According to G0W0 from r2SCAN + r2SCAN relaxation energies, interstitial Mo (Mo_i) in rutile tin(IV) oxide (remark: a lower state may be missing; less sure for a partly filled d or f shell; an unsure finite-size correction; the host's gap may be too narrow; the guest may have taken a host atom's site; not converged with the cell's size; not checked against measurements) has a (5+/6+) thermodynamic transition level above the valence band edge of 0.38 eV.

According to r2SCAN on HSE06 geometries, the C–Zn complex (CSi–ZnSi) in diamond cubic elemental silicon (space group Fd-3m) (charge 0, spin 1, about C3v symmetry, nucleus: Si with 4 Si at 2.35 to 2.37 Å, 2.35 Å from the atom with the most spin, mean of 3 alike) (remark: the isotropic part lacks core polarization) has a ²⁹Si Fermi contact term of 2.65 MHz and a ²⁹Si dipolar hyperfine coupling T (A∥ = a_iso + 2T) of -0.58 MHz.

According to harmonic transition-state theory on RPBE//rev-vdW-DF2, the reaction Ni(EtCp)* → Ni* + (EtCp)* on Si-terminated NiSi2(111) has a decadic logarithm of the forward rate coefficient in s⁻¹ at 200 °C of 5.9, a decadic logarithm of the forward rate coefficient in s⁻¹ at 300 °C of 7.2, a decadic logarithm of the forward rate coefficient in s⁻¹ at 400 °C of 8.0 and a 300 °C reverse rate constant per site at unit coverages, log10(k/s⁻¹) of 8.2.

According to PBEsol (partly with r2SCAN force constants) + T-matrix and Boltzmann transport, In on Ga's site in β-Ga2O3 (space group C2/m) (octahedral Ga site, neutral, 1e20 defects/cm³, averaged over directions) (remark: the same calculation in r2SCAN missed its lab check) has a kL (T = 300 K, boundary scattering length 20 nm) of 5.44 W/(m·K), a kL (T = 300 K, boundary scattering length 100 nm) of 8.62 W/(m·K) and a kL (T = 300 K, boundary scattering length 1000 nm) of 12.8 W/(m·K).

According to LAK + Boltzmann transport with a constant relaxation time, YCd3 (space group Fm-3m) (r2SCAN structure) (remark: the same calculation in r2SCAN missed its lab check on Hall coefficients for a constant mean free path) has an ordinary low-field Hall coefficient RH at 295 K (negative for electrons) of -3.81 ×10⁻¹⁰ m³/C.

According to PBE0-D3(BJ)/SMD//B3LYP-D4 with 12 explicit outer waters, the aqueous half-reaction [IrCl(H2O)5]³⁺ + e⁻ ⇌ [IrCl(H2O)5]²⁺ (remark: the method's mean absolute error on like measurements is 0.19 V) has a standard reduction potential vs. SHE of 1.80 V.

At the r2SCAN level, Mo on Hf's site in a stack of monoclinic HfO2(010) between Mo(110) electrodes with 5.6 more O per nm² (7-fold O-coordinated site in m-HfO2, 3.2 Å from the electrode's outermost plane at interface 1, 9.4×10¹³ cm⁻²) (remark: one site in one model) shows a number of electrons the electrode gains from the defect, from Bader analysis of 0.01, a shortest bond length of the Mo atom, to O of 1.98 angstrom and an atoms-in-molecules (AIM) net charge on the molybdenum atom of 2.31 e.

At the RPBE level, interstitial C at the asymmetric 35.4° grain boundary (1 -4 1)/(-11 -4 5) (Σ27) in bcc Mo (site ranked 3 of 67 from the most stable by a learned potential, 0.79 solute atoms per nm²) (remark: not checked against measurements) shows a solute energy relative to that at its most favourable site in bulk Mo (negative values indicate a segregation tendency) of -2.15 eV.

At the rev-vdW-DF2 level, O* + HF* → F* + OH* on Ir(211) shows a fluorine-hydrogen distance in the activated complex (bond being broken) of 1.09 angstrom, a transition-state H–O distance for the bond being formed of 1.32 angstrom, a rigid-slab imaginary frequency at the first-order saddle point, given as a positive number of 347 1/cm, a q_ads(TS), net Bader charge of -0.90 e and a ΔE_ZPE‡ for the forward reaction of -0.03 eV.

According to rev-vdW-DF2, a two-quintuple-layer α-In2Se3 slab with stacking sequence AcBbA-BcCaB and both tetrahedral sides adjoining the van der Waals gap (under a normal load of 0.5 GPa, stacking sequence read from the bottom, uppercase = anion) (remark: not checked against measurements; a layer's own planes slip at some shifts, so it may keep its form only by symmetry; sensitive to the choice of valence shells) has a vdW gap d_vdW (atomic plane to atomic plane) of 2.932 angstrom.

At the ωB97M-V//r2SCAN+rVV10 level, TaF5 adsorbed on fluorinated monoclinic HfO2(-111), with 18.3 F per nm² (coverage 0.76 per nm², intact) (remark: not checked against measurements; counts from the monomer, though the vapour can be largely dimers; the surface is metastable, as it has a lower form; a bond of the surface opens) shows an adsorption energy (negative if bound) of -1.67 eV.

According to PBEsol ΔSCF on r2SCAN geometries, an O atom (bonded to 2 Hf at 2.13 to 2.18 Å and 2 Zr at 2.25 to 2.30 Å; 4.1 Å into the orthorhombic Hf0.5Zr0.5O2 from the electrode's outer plane that the polarization points towards) in a stack of W(001)/orthorhombic Hf0.5Zr0.5O2/W(001) stack with 6.0 extra O atoms per nm² (remark: atoms' shifts narrowly missed their lab check; one small model of the interface; the stack has a lower, rebuilt form; the oxide's binding energies are probably too high) has an O 1s XPS peak position in binding energy (EF = 0, calibrated to one measured peak) of 530.82 eV.

At the scalar-relativistic r2SCAN level, a free pair of neutral potassium and rubidium atoms (collision: head-on, energy: CM frame, electronic state: lowest found) (remark: not checked against measurements) shows a closest-approach distance at 1000 eV of 0.545 angstrom and a closest-approach distance at 3000 eV of 0.3734 angstrom.

According to LDA, the rock-salt phase of Al0.67Sc0.33N containing 6.25 at.% Mg (cation basis) with a compensating N-site vacancy fraction of 2.08% (unstressed, disorder represented by a single Al29Sc16Mg3N47 quasirandom cell) (remark: the same calculation in r2SCAN+rVV10 missed its lab check) has an energy above the wurtzite phase of -33.0 meV per formula unit.

At the PBE0-D3(BJ)//ωB97X-D3(BJ) level, the gas-phase dissociative electron attachment e⁻ + PbOCl2 → PbOCl⁻ + Cl (remark: not checked against measurements) shows a thermochemical threshold at 0 K of -1.30 eV.

At the rev-vdW-DF2//r2SCAN+rVV10 level, the reaction SiH2Cl2(g) → SiH2Cl* + Cl* (dissociative adsorption) at the two atoms of one dimer (bare Si and bare Si) on H-precovered Si(001)-(2×1), reaction site excepted, with one Sn atom as the nearest non-bonded top-layer neighbour of like type (cell cross-section 2.36 nm² parallel to the surface) (remark: not checked against measurements) shows an E_ads before reaction (negative = bound) of -0.40 eV and a reaction energy relative to the separated reactants of -2.25 eV.